Computed values

1. hexagonal Cu3Sn2Sb (#194): r²SCAN electrical resistivity due to phonon scattering at 300 K in the direction of highest conductivity, calculated with r²SCAN 9.29 μΩ·cm, resistivity ratio of the least conductive to the most conductive direction at the r2SCAN level 1.38, ρph(77 K) from Ziman's formula with r2SCAN 2.05 μΩ·cm, phonon-limited temperature coefficient of resistivity α (r2SCAN, 300 K) 0.347 % per K, r2SCAN Drude scattering time τ at 300 K 8.6 fs, plasma energy ħω_p (r2SCAN) 7.47 eV
2. rhombohedral ScTi2B4C (#166): r²SCAN electrical resistivity due to phonon scattering at 300 K in the direction of highest conductivity, calculated with r²SCAN 11.00 μΩ·cm
3. hexagonal ScMgB4 (#191): r²SCAN electrical resistivity due to phonon scattering at 300 K in the direction of highest conductivity, calculated with r²SCAN 9.44 μΩ·cm, resistivity ratio of the least conductive to the most conductive direction at the r2SCAN level 1.71, ρph(77 K) from Ziman's formula with r2SCAN 0.36 μΩ·cm, relative temperature coefficient of the electron-phonon resistivity, d(ln ρ)/dT, at 300 K 0.552 % per K, r2SCAN Drude scattering time τ at 300 K 20.2 fs, plasma energy ħω_p (r2SCAN) 4.71 eV
4. SmNiH4 (Cmcm): r²SCAN electrical resistivity due to phonon scattering at 300 K in the direction of highest conductivity, calculated with r²SCAN 31.97 μΩ·cm, resistivity ratio of the least conductive to the most conductive direction at the r2SCAN level 1.49, ρph(77 K) from Ziman's formula with r2SCAN 6.52 μΩ·cm, relative temperature coefficient of the electron-phonon resistivity, d(ln ρ)/dT, at 300 K 0.424 % per K, r2SCAN Drude scattering time τ at 300 K 8.9 fs, plasma energy ħω_p (r2SCAN) 3.73 eV
5. Y4InN3 (P63/mmc): r²SCAN electrical resistivity due to phonon scattering at 300 K in the direction of highest conductivity, calculated with r²SCAN 19.73 μΩ·cm, resistivity ratio of the least conductive to the most conductive direction at the r2SCAN level 22.38, ρph(77 K) from Ziman's formula with r2SCAN 5.34 μΩ·cm, phonon-limited temperature coefficient of resistivity α (r2SCAN, 300 K) 0.370 % per K, r2SCAN Drude scattering time τ at 300 K 12.7 fs, plasma energy ħω_p (r2SCAN) 3.65 eV
6. orthorhombic YSc2O4 (#63): r²SCAN electrical resistivity due to phonon scattering at 300 K in the direction of highest conductivity, calculated with r²SCAN 25.04 μΩ·cm, resistivity ratio of the least conductive to the most conductive direction at the r2SCAN level 7.27, ρph(77 K) from Ziman's formula with r2SCAN 4.23 μΩ·cm, phonon-limited temperature coefficient of resistivity α (r2SCAN, 300 K) 0.441 % per K, r2SCAN Drude scattering time τ at 300 K 10.9 fs, plasma energy ħω_p (r2SCAN) 2.85 eV
7. hexagonal SrC6F (#187): r²SCAN electrical resistivity due to phonon scattering at 300 K in the direction of highest conductivity, calculated with r²SCAN 4.75 μΩ·cm, resistivity ratio of the least conductive to the most conductive direction at the r2SCAN level 13.63, ρph(77 K) from Ziman's formula with r2SCAN 0.95 μΩ·cm, phonon-limited temperature coefficient of resistivity α (r2SCAN, 300 K) 0.577 % per K, r2SCAN Drude scattering time τ at 300 K 30.0 fs, plasma energy ħω_p (r2SCAN) 4.87 eV
8. rhombohedral Y2Sc3Se5 (#166): r²SCAN electrical resistivity due to phonon scattering at 300 K in the direction of highest conductivity, calculated with r²SCAN 57.28 μΩ·cm, resistivity ratio of the least conductive to the most conductive direction at the r2SCAN level 1.04, ρph(77 K) from Ziman's formula with r2SCAN 12.27 μΩ·cm, phonon-limited temperature coefficient of resistivity α (r2SCAN, 300 K) 0.345 % per K, r2SCAN Drude scattering time τ at 300 K 2.8 fs, plasma energy ħω_p (r2SCAN) 5.50 eV
9. trigonal Zr3VBeB7 (#156): r²SCAN electrical resistivity due to phonon scattering at 300 K in the direction of highest conductivity, calculated with r²SCAN 8.79 μΩ·cm, resistivity ratio of the least conductive to the most conductive direction at the r2SCAN level 1.61, ρph(77 K) from Ziman's formula with r2SCAN 0.47 μΩ·cm, phonon-limited temperature coefficient of resistivity α (r2SCAN, 300 K) 0.509 % per K, r2SCAN Drude scattering time τ at 300 K 43.3 fs, plasma energy ħω_p (r2SCAN) 3.35 eV
10. hexagonal Hf2CdN (#194): r²SCAN electrical resistivity due to phonon scattering at 300 K in the direction of highest conductivity, calculated with r²SCAN 19.58 μΩ·cm, resistivity ratio of the least conductive to the most conductive direction at the r2SCAN level 1.99, ρph(77 K) from Ziman's formula with r2SCAN 3.85 μΩ·cm, phonon-limited temperature coefficient of resistivity α (r2SCAN, 300 K) 0.380 % per K, r2SCAN Drude scattering time τ at 300 K 12.3 fs, plasma energy ħω_p (r2SCAN) 4.12 eV
11. Ni3PdZn4 (I4/mmm): r²SCAN electrical resistivity due to phonon scattering at 300 K in the direction of highest conductivity, calculated with r²SCAN 2.81 μΩ·cm, resistivity ratio of the least conductive to the most conductive direction at the r2SCAN level 1.99, ρph(77 K) from Ziman's formula with r2SCAN 0.70 μΩ·cm, phonon-limited temperature coefficient of resistivity α (r2SCAN, 300 K) 0.357 % per K, Drude relaxation time at 300 K 28.4 fs, plasma energy ħω_p (r2SCAN) 6.41 eV
12. trigonal ZrNbBeB3 (#156): r²SCAN electrical resistivity due to phonon scattering at 300 K in the direction of highest conductivity, calculated with r²SCAN 10.70 μΩ·cm, resistivity ratio of the least conductive to the most conductive direction at the r2SCAN level 1.51, ρph(77 K) from Ziman's formula with r2SCAN 0.66 μΩ·cm, phonon-limited temperature coefficient of resistivity α (r2SCAN, 300 K) 0.509 % per K, r2SCAN Drude scattering time τ at 300 K 42.9 fs, plasma energy ħω_p (r2SCAN) 3.08 eV
13. tetragonal Lu2BC2 (#139): r²SCAN electrical resistivity due to phonon scattering at 300 K in the direction of highest conductivity, calculated with r²SCAN 12.69 μΩ·cm, resistivity ratio of the least conductive to the most conductive direction at the r2SCAN level 3.05, ρph(77 K) from Ziman's formula with r2SCAN 2.55 μΩ·cm, phonon-limited temperature coefficient of resistivity α (r2SCAN, 300 K) 0.448 % per K, r2SCAN Drude scattering time τ at 300 K 12.2 fs, plasma energy ħω_p (r2SCAN) 4.18 eV
14. Y5HfN6 (C2/m): r²SCAN electrical resistivity due to phonon scattering at 300 K in the direction of highest conductivity, calculated with r²SCAN 16.51 μΩ·cm
15. orthorhombic Ni3PtZn4 (#47): r²SCAN electrical resistivity due to phonon scattering at 300 K in the direction of highest conductivity, calculated with r²SCAN 2.88 μΩ·cm, resistivity ratio of the least conductive to the most conductive direction at the r2SCAN level 2.05, ρph(77 K) from Ziman's formula with r2SCAN 0.73 μΩ·cm, phonon-limited temperature coefficient of resistivity α (r2SCAN, 300 K) 0.357 % per K, Drude relaxation time at 300 K 29.1 fs, plasma energy ħω_p (r2SCAN) 6.22 eV
16. hexagonal MoZn2 (#194): r²SCAN electrical resistivity due to phonon scattering at 300 K in the direction of highest conductivity, calculated with r²SCAN 31.19 μΩ·cm, resistivity ratio of the least conductive to the most conductive direction at the r2SCAN level 1.88, ρph(77 K) from Ziman's formula with r2SCAN 7.23 μΩ·cm, phonon-limited temperature coefficient of resistivity α (r2SCAN, 300 K) 0.360 % per K, r2SCAN Drude scattering time τ at 300 K 8.2 fs, plasma energy ħω_p (r2SCAN) 3.62 eV